formula & symmetry & method & result \\
\hline
Ru2Ir2Si3P & P21/c & r²SCAN & calculated density 10.71 g/cm3; E$_{compound}$ − E$_{competing}$ phases -2 meV/atom; cohesion energy 6.23 eV atom⁻¹; DOS at E$_{F}$ 0.21 per eV per atom \\
BaZr2Al2O & P4/mmm & r²SCAN & calculated density 4.83 g/cm3; E$_{compound}$ − E$_{competing}$ phases 242 meV/atom; cohesion energy 5.01 eV atom⁻¹; DOS at E$_{F}$ 0.51 per eV per atom \\
Nd$_{10}$SiO$_{4}$(AsO$_{4}$)$_{9}$ & I-4 & r²SCAN & calculated density 6.08 g/cm3; E$_{compound}$ − E$_{competing}$ phases 22 meV/atom \\
MgBe$_{3}$TeSe$_{3}$ & Pmn2$_{1}$ & r²SCAN & calculated density 4.19 g/cm3; E$_{compound}$ − E$_{competing}$ phases 70 meV/atom; cohesion energy 3.77 eV atom⁻¹ \\